First-principles data

Gd3InO6 (R-3) by DFT-r2SCAN → modulus of rigidity 55 GPa, E-modulus 147 GPa
Al2 Cu2 Fe1 Li1 O6 (R-3m) by r²SCAN+U → modulus of rigidity 72 GPa, E-modulus 188 GPa